Relaxed structures from a DFT study of the As vacancy at the perfect screw dislocation in GaAs (F-43m)

They can include metastable forms and reference structures, such as a clean host or a free molecule. Learned potentials proposed many of the starting structures, and made any amorphous part.

The defect in the dipole's cell (As287Ga288, charge +3), relaxed in r2SCAN:
575
Lattice="21.2493 -19.6576 2.0034 20.655 19.6576 -2.0062 0 0 16.0337" pbc="T T T"
Ga 30.105 10.236 -0.966
As 13.834 9.36 -0.78
As 27.775 9.465 -0.755
Ga 13.832 6.899 -0.695
As 25.469 6.179 -0.564
Ga 16.15 10.18 -0.613
Ga 23.123 10.259 -0.572
As 16.148 12.637 -0.58
Ga 25.428 13.559 -0.596
As 18.509 6.121 -0.514
Ga 20.819 6.961 -0.492
As 20.81 9.418 -0.538
As 23.113 12.718 -0.511
Ga 18.459 13.473 -0.483
Ga 18.537 3.668 -0.364
As 18.433 15.928 -0.332
Ga 20.733 16.782 -0.299
Ga 33.687 0.32 -0.005
Ga 40.73 0.402 0.032
As 20.659 19.232 -0.02
Ga 5.786 0.483 0.112
As 25.7 -3.655 0.386
Ga 14.119 -2.955 0.386
Ga 30.091 0.487 0.399
As 5.687 2.924 0.389
Ga 28.004 -2.799 0.469
Ga 35.975 3.623 0.459
Ga 8.002 3.696 0.622
As 11.85 -3.88 0.696
As 33.678 2.754 0.667
As 8.008 6.163 0.733
As 30.406 -6.936 0.826
Ga 11.81 -6.296 0.778
Ga 31.282 6.971 0.926
As 10.334 9.4 0.969
As 31.29 9.425 0.993
As 9.458 -6.966 1.122
Ga 10.327 6.938 1.057
Ga 32.707 -6.114 1.167
As 32.696 -3.633 1.23
As 28.937 6.267 1.232
Ga 12.663 10.175 1.185
As 12.723 2.784 1.326
Ga 28.947 3.848 1.321
Ga 26.615 10.283 1.291
As 15.014 6.09 1.353
Ga 24.302 6.997 1.447
As 17.321 9.377 1.408
As 24.296 9.455 1.416
As 26.614 12.745 1.362
Ga 14.98 13.446 1.414
Ga 7.039 -2.767 1.526
Ga 15.026 3.631 1.512
As 21.991 6.154 1.519
Ga 17.328 6.919 1.466
Ga 19.635 10.212 1.466
As 19.624 12.67 1.516
Ga 21.933 13.511 1.516
As 4.737 -3.637 1.586
Ga 35.022 -2.915 1.583
As 26.663 2.911 1.592
As 10.71 -0.566 1.663
As 19.71 2.85 1.676
Ga 22.011 3.698 1.664
As 21.895 15.966 1.68
Ga 12.944 0.368 1.919
Ga 26.614 0.442 1.914
As 17.503 -0.452 2.021
As 34.92 -0.474 1.959
As 24.347 -0.392 1.988
Ga 2.28 0.437 2.008
Ga 19.795 0.401 1.967
Ga 37.229 0.384 2.031
As 6.952 -0.331 2.099
As 20.005 -16.806 2.304
Ga 22.308 -15.954 2.314
As 22.196 -3.689 2.288
Ga 17.568 -2.905 2.277
Ga 24.493 -2.835 2.323
As 19.924 -6.985 2.448
Ga 22.232 -6.145 2.449
As 15.268 -3.749 2.406
As 37.177 2.823 2.405
Ga 4.532 3.729 2.41
As 22.285 -13.498 2.454
Ga 17.628 -12.738 2.505
Ga 24.596 -12.663 2.523
Ga 19.934 -9.444 2.501
Ga 15.279 -6.204 2.547
As 15.314 -13.574 2.609
As 17.622 -10.28 2.555
As 24.594 -10.202 2.552
As 26.911 -6.903 2.601
As 29.266 -3.619 2.59
Ga 10.61 -2.911 2.616
Ga 26.906 -9.361 2.68
As 9.172 3.012 2.723
Ga 12.966 -9.471 2.77
As 12.968 -7.022 2.78
Ga 29.237 -6.09 2.771
Ga 32.475 3.666 2.77
Ga 30.008 0.636 2.94
As 32.476 6.124 2.857
Ga 30.11 10.259 3.048
Ga 9.071 0.607 3.069
As 11.52 6.103 3.127
As 33.92 -7.031 3.155
Ga 8.288 -6.096 3.19
Ga 11.52 3.636 3.228
As 13.836 9.362 3.233
Ga 31.572 -2.898 3.299
As 30.127 3.038 3.281
Ga 13.84 6.904 3.319
Ga 27.776 7.03 3.282
As 27.78 9.481 3.274
As 8.312 -3.625 3.364
As 25.465 6.195 3.449
Ga 16.152 10.182 3.398
Ga 23.12 10.249 3.437
As 16.147 12.64 3.43
Ga 25.426 13.547 3.406
As 18.502 6.11 3.493
Ga 20.814 6.952 3.514
As 20.806 9.41 3.469
As 23.112 12.707 3.495
Ga 18.457 13.477 3.528
As 36.224 -3.757 3.557
Ga 3.54 -2.835 3.647
As 16.215 2.812 3.579
Ga 18.526 3.653 3.647
Ga 25.481 3.741 3.569
Ga 38.522 -2.907 3.693
As 23.182 2.892 3.689
As 18.426 15.935 3.684
Ga 20.725 16.787 3.718
As 27.904 -0.322 3.905
As 38.462 -0.456 3.968
As 3.379 -0.395 4
As 20.954 -0.422 3.997
Ga 16.266 0.372 3.969
Ga 23.225 0.442 3.965
Ga 40.749 0.402 4.014
As 20.627 19.237 4.013
As 13.938 -0.48 4.07
Ga 5.648 0.438 4.078
Ga 33.909 0.373 4.083
As 23.479 -16.771 4.296
Ga 18.83 -15.994 4.34
As 18.735 -3.724 4.296
Ga 21.032 -2.874 4.263
As 31.668 -0.56 4.291
Ga 18.76 -6.18 4.447
As 25.688 -3.638 4.383
Ga 14.077 -2.925 4.394
Ga 27.982 -2.761 4.418
As 5.705 2.907 4.399
As 18.805 -13.538 4.487
As 25.761 -13.474 4.533
Ga 21.116 -12.697 4.467
As 21.107 -10.238 4.508
Ga 23.42 -9.401 4.54
As 16.453 -7.017 4.537
As 23.41 -6.94 4.477
Ga 35.991 3.642 4.468
Ga 16.458 -9.472 4.575
Ga 25.722 -6.101 4.559
Ga 14.146 -12.751 4.657
Ga 28.074 -12.658 4.7
As 14.147 -10.301 4.724
As 28.075 -10.204 4.703
As 11.743 -3.658 4.683
As 33.688 2.791 4.656
Ga 7.994 3.829 4.682
As 30.41 -6.976 4.829
Ga 11.759 -6.142 4.78
As 7.984 6.251 4.756
Ga 30.401 -9.432 4.924
Ga 31.282 6.957 4.919
As 10.337 9.4 4.978
As 31.287 9.414 4.995
As 9.449 -6.937 5.141
Ga 10.33 6.944 5.064
Ga 32.761 -6.307 5.153
As 32.812 -3.889 5.209
As 28.956 6.192 5.248
Ga 12.671 10.145 5.22
Ga 28.948 3.737 5.345
Ga 26.603 10.292 5.305
As 12.717 2.733 5.366
As 15.008 6.071 5.368
As 17.322 9.369 5.415
As 24.291 9.451 5.429
As 26.598 12.745 5.378
Ga 14.988 13.434 5.435
Ga 7.059 -2.809 5.5
Ga 15.023 3.606 5.534
As 21.986 6.156 5.53
Ga 17.324 6.909 5.475
Ga 24.296 6.993 5.462
Ga 19.636 10.21 5.473
As 19.63 12.669 5.521
Ga 21.942 13.514 5.522
As 4.744 -3.655 5.585
Ga 35.074 -2.96 5.575
As 26.641 2.937 5.59
Ga 9.037 0.556 5.676
As 19.711 2.851 5.685
Ga 22.012 3.702 5.673
As 21.912 15.973 5.681
Ga 26.698 0.497 5.847
As 17.504 -0.458 5.975
As 35.139 -0.512 5.964
As 6.828 -0.388 6.028
As 24.415 -0.379 5.987
Ga 19.786 0.401 5.956
Ga 37.379 0.378 6.031
Ga 12.848 0.328 6.135
Ga 2.269 0.436 6.059
As 20.01 -16.808 6.309
Ga 22.31 -15.961 6.318
As 22.203 -3.681 6.302
Ga 17.561 -2.908 6.275
Ga 24.501 -2.825 6.33
As 15.262 -3.757 6.389
As 37.199 2.811 6.401
Ga 4.528 3.725 6.394
As 22.287 -13.505 6.461
Ga 17.633 -12.73 6.514
Ga 24.597 -12.668 6.532
Ga 19.938 -9.438 6.513
As 19.927 -6.979 6.462
Ga 15.277 -6.212 6.543
Ga 22.236 -6.14 6.46
As 29.204 -3.677 6.544
As 15.32 -13.561 6.624
As 17.626 -10.273 6.568
As 24.587 -10.211 6.558
As 26.894 -6.938 6.599
Ga 12.962 -9.474 6.743
Ga 26.904 -9.397 6.679
As 12.959 -7.021 6.728
As 9.167 2.869 6.656
Ga 29.213 -6.138 6.759
Ga 10.608 -3.013 6.83
Ga 32.454 3.654 6.769
As 31.682 -0.629 6.857
As 32.461 6.114 6.86
Ga 31.533 -3.057 7.067
As 10.693 -0.588 7.086
As 11.504 6.099 7.133
Ga 30.106 10.24 7.054
As 33.936 -7.067 7.197
Ga 8.267 -6.103 7.214
Ga 11.476 3.636 7.205
As 30.129 2.914 7.32
Ga 13.834 6.886 7.334
Ga 27.773 7.024 7.266
As 13.839 9.342 7.258
As 27.775 9.47 7.272
As 8.269 -3.646 7.405
Ga 16.155 10.166 7.407
Ga 23.123 10.258 7.447
As 16.157 12.623 7.44
Ga 25.429 13.559 7.424
As 18.509 6.121 7.505
As 25.467 6.184 7.46
Ga 20.818 6.961 7.527
As 20.809 9.418 7.481
As 23.114 12.718 7.508
Ga 18.466 13.468 7.536
As 36.217 -3.765 7.59
Ga 3.56 -2.827 7.648
As 16.239 2.816 7.597
Ga 25.487 3.729 7.607
Ga 38.516 -2.915 7.716
As 23.183 2.891 7.7
Ga 18.537 3.668 7.657
As 18.442 15.924 7.688
Ga 20.741 16.78 7.719
As 27.753 -0.39 7.941
Ga 33.794 0.338 7.869
As 38.428 -0.468 8.042
As 3.483 -0.382 8.011
As 20.949 -0.415 8.004
Ga 16.426 0.38 7.975
Ga 23.245 0.442 7.963
As 20.658 19.23 7.999
As 14.186 -0.503 8.059
Ga 40.717 0.399 8.061
Ga 5.787 0.482 8.13
Ga 29.969 0.562 8.068
As 23.471 -16.77 8.31
Ga 18.841 -15.988 8.347
As 18.727 -3.716 8.304
Ga 21.028 -2.867 8.274
As 25.682 -3.661 8.393
Ga 14.12 -2.954 8.405
Ga 27.983 -2.817 8.418
As 5.686 2.923 8.407
As 18.81 -13.536 8.494
As 25.761 -13.476 8.545
Ga 21.119 -12.698 8.473
As 21.108 -10.241 8.516
Ga 23.42 -9.406 8.549
As 16.442 -7.011 8.547
As 23.408 -6.948 8.486
Ga 18.753 -6.175 8.457
Ga 35.988 3.613 8.453
Ga 16.448 -9.47 8.585
Ga 25.72 -6.12 8.562
As 33.675 2.738 8.617
Ga 8.002 3.695 8.64
Ga 14.134 -12.741 8.663
Ga 28.068 -12.642 8.744
As 14.126 -10.28 8.731
As 28.071 -10.192 8.728
As 11.851 -3.879 8.715
As 30.399 -6.973 8.83
Ga 11.81 -6.294 8.797
As 8.007 6.162 8.752
Ga 30.404 -9.437 8.935
Ga 31.292 6.96 8.932
As 10.332 9.398 8.991
As 31.291 9.416 9.007
As 9.458 -6.963 9.142
Ga 32.735 -6.258 9.142
As 32.754 -3.773 9.138
Ga 10.327 6.935 9.077
As 28.95 6.246 9.248
Ga 12.661 10.17 9.219
As 12.723 2.784 9.345
Ga 28.968 3.823 9.335
Ga 26.615 10.283 9.315
As 15.014 6.09 9.382
As 17.323 9.375 9.431
As 24.295 9.455 9.437
As 26.614 12.745 9.383
Ga 14.986 13.427 9.43
Ga 7.04 -2.766 9.544
Ga 15.025 3.631 9.535
As 21.991 6.155 9.539
Ga 17.328 6.917 9.486
Ga 24.301 6.998 9.47
Ga 19.635 10.211 9.485
As 19.626 12.668 9.537
Ga 21.935 13.511 9.535
As 4.739 -3.637 9.604
Ga 35.049 -2.956 9.602
As 26.678 2.908 9.606
As 10.709 -0.566 9.68
As 19.713 2.85 9.697
Ga 22.014 3.699 9.687
As 21.899 15.966 9.699
Ga 12.943 0.37 9.937
As 17.507 -0.451 10.044
As 34.812 -0.506 9.966
As 24.386 -0.39 10.023
Ga 2.28 0.438 10.025
Ga 19.8 0.403 9.996
Ga 26.661 0.442 9.957
As 6.955 -0.33 10.115
Ga 37.196 0.366 10.054
As 20.003 -16.809 10.323
Ga 22.308 -15.957 10.333
As 22.209 -3.685 10.308
Ga 17.57 -2.905 10.298
As 15.269 -3.75 10.425
Ga 24.512 -2.836 10.352
As 37.16 2.808 10.418
Ga 4.533 3.731 10.428
As 22.282 -13.501 10.472
Ga 17.627 -12.743 10.519
Ga 24.593 -12.668 10.541
Ga 19.934 -9.445 10.519
As 19.926 -6.985 10.466
Ga 22.235 -6.143 10.469
As 15.31 -13.583 10.619
As 17.621 -10.284 10.571
As 24.588 -10.208 10.569
As 26.889 -6.921 10.617
Ga 15.279 -6.205 10.565
As 29.179 -3.67 10.59
Ga 10.61 -2.911 10.634
Ga 29.887 0.651 10.624
Ga 26.901 -9.379 10.696
As 9.173 3.015 10.741
Ga 32.484 3.635 10.732
Ga 12.967 -9.475 10.785
As 12.969 -7.026 10.797
Ga 29.222 -6.164 10.784
As 32.474 6.097 10.865
Ga 31.523 -3.408 11.137
Ga 9.073 0.61 11.087
As 11.52 6.108 11.148
Ga 30.112 10.25 11.063
As 33.914 -7.027 11.195
Ga 8.288 -6.096 11.209
Ga 11.521 3.64 11.248
As 30.154 2.964 11.306
Ga 13.836 6.916 11.345
Ga 27.785 7.007 11.304
As 13.829 9.38 11.268
As 27.784 9.463 11.29
As 8.312 -3.625 11.382
Ga 16.151 10.184 11.418
Ga 25.425 13.55 11.424
As 18.502 6.11 11.513
As 25.47 6.187 11.467
Ga 20.813 6.954 11.533
As 20.806 9.411 11.488
Ga 23.119 10.251 11.455
As 16.143 12.642 11.455
As 23.112 12.708 11.514
Ga 18.455 13.478 11.546
As 36.236 -3.774 11.575
As 16.216 2.81 11.597
Ga 25.495 3.733 11.594
Ga 38.535 -2.91 11.71
Ga 3.544 -2.833 11.664
As 23.193 2.888 11.708
Ga 18.526 3.654 11.665
As 18.426 15.935 11.705
Ga 20.727 16.788 11.734
As 38.444 -0.46 11.987
As 3.384 -0.393 12.014
As 20.978 -0.421 12.019
As 28.027 -0.362 11.953
Ga 16.261 0.37 11.987
Ga 23.258 0.44 12.004
Ga 40.742 0.402 12.028
As 20.633 19.238 12.02
As 13.935 -0.481 12.087
Ga 5.652 0.441 12.093
Ga 34.148 0.514 12.165
As 23.479 -16.77 12.315
As 18.742 -3.725 12.313
Ga 21.041 -2.873 12.285
Ga 18.825 -16.004 12.357
As 25.713 -3.635 12.409
Ga 14.075 -2.926 12.411
As 5.709 2.91 12.417
As 18.798 -13.546 12.504
Ga 21.112 -12.701 12.485
As 21.106 -10.241 12.525
As 23.415 -6.939 12.496
Ga 18.761 -6.182 12.465
Ga 28.032 -2.8 12.522
Ga 35.989 3.634 12.489
As 25.763 -13.471 12.551
Ga 16.456 -9.478 12.592
Ga 23.42 -9.401 12.559
As 16.453 -7.022 12.554
Ga 25.729 -6.098 12.589
Ga 14.143 -12.765 12.667
Ga 28.076 -12.652 12.718
As 14.144 -10.313 12.74
As 28.077 -10.196 12.723
As 11.742 -3.661 12.7
As 33.635 2.83 12.695
Ga 7.997 3.836 12.699
Ga 11.758 -6.146 12.797
As 7.988 6.26 12.774
Ga 30.405 -9.423 12.946
As 30.405 -6.959 12.858
Ga 31.281 6.937 12.939
As 10.335 9.421 13
As 31.288 9.398 13.009
Ga 10.333 6.959 13.082
As 9.449 -6.944 13.158
Ga 32.739 -6.215 13.163
As 32.74 -3.736 13.242
Ga 12.652 10.216 13.234
As 28.966 6.149 13.262
Ga 26.604 10.289 13.316
As 12.716 2.734 13.382
Ga 28.969 3.682 13.418
As 15.009 6.073 13.384
As 17.321 9.372 13.434
As 24.292 9.448 13.444
As 26.599 12.742 13.391
Ga 14.975 13.458 13.449
Ga 7.059 -2.808 13.518
Ga 15.022 3.607 13.549
As 21.986 6.155 13.545
Ga 17.324 6.912 13.492
Ga 24.297 6.99 13.478
Ga 19.635 10.212 13.49
As 19.628 12.671 13.539
Ga 21.939 13.516 13.539
As 4.744 -3.653 13.603
Ga 35.08 -2.94 13.561
As 26.651 2.917 13.613
Ga 9.037 0.558 13.692
As 19.712 2.849 13.699
Ga 22.014 3.701 13.688
As 21.91 15.974 13.699
Ga 26.801 0.486 13.926
As 17.503 -0.461 13.986
As 6.829 -0.387 14.044
As 24.481 -0.378 14.009
Ga 19.785 0.399 13.965
As 35.107 -0.523 14.073
Ga 2.273 0.439 14.07
Ga 37.37 0.371 14.058
Ga 12.845 0.328 14.151
As 20.003 -16.809 14.328
Ga 22.307 -15.96 14.335
As 22.218 -3.679 14.32
Ga 17.56 -2.91 14.289
As 15.261 -3.76 14.404
Ga 24.522 -2.825 14.361
As 37.183 2.807 14.429
Ga 4.53 3.73 14.41
As 22.288 -13.503 14.478
Ga 17.629 -12.738 14.533
Ga 24.599 -12.661 14.549
Ga 19.936 -9.441 14.531
As 19.93 -6.981 14.479
Ga 22.241 -6.139 14.48
As 15.308 -13.568 14.643
As 17.622 -10.279 14.585
As 24.594 -10.203 14.577
As 26.911 -6.915 14.625
Ga 15.275 -6.215 14.558
As 29.258 -3.62 14.618
Ga 26.912 -9.379 14.7
As 12.958 -7.027 14.743
As 9.168 2.872 14.672
Ga 12.96 -9.482 14.759
Ga 29.229 -6.086 14.797
Ga 10.607 -3.013 14.846
As 31.681 -0.382 14.858
Ga 32.382 3.661 14.909
As 32.457 6.118 14.891
As 10.691 -0.588 15.103
As 11.505 6.104 15.147
As 33.895 -6.971 15.234
Ga 8.266 -6.105 15.228
Ga 31.556 -2.768 15.17
Ga 11.477 3.64 15.22
Ga 27.776 7.017 15.274
As 8.268 -3.647 15.421
As 30.101 2.846 15.41
As 36.193 -3.748 15.604
As 16.24 2.813 15.61
Ga 25.486 3.723 15.629
Ga 38.501 -2.909 15.729
Ga 3.559 -2.825 15.665
As 23.18 2.886 15.71
As 3.482 -0.38 16.026
As 20.946 -0.418 16.005
As 27.838 -0.375 16.025
Ga 16.425 0.377 15.986
Ga 23.245 0.435 15.96
As 14.184 -0.504 16.072
As 38.449 -0.462 16.056
As 23.473 -16.767 16.325
As 18.725 -3.718 16.317
Ga 21.026 -2.869 16.284
Ga 18.829 -15.991 16.367
As 18.807 -13.538 16.512
Ga 21.118 -12.699 16.489
As 21.109 -10.241 16.532
As 23.413 -6.946 16.505
Ga 18.752 -6.177 16.472
As 25.765 -13.469 16.562
Ga 16.447 -9.471 16.603
Ga 23.421 -9.404 16.567
As 16.441 -7.012 16.563
Ga 25.725 -6.11 16.589
Ga 14.13 -12.744 16.691
As 14.125 -10.281 16.749
As 28.078 -10.178 16.747
Ga 28.072 -12.63 16.762
Ga 30.407 -9.404 16.957
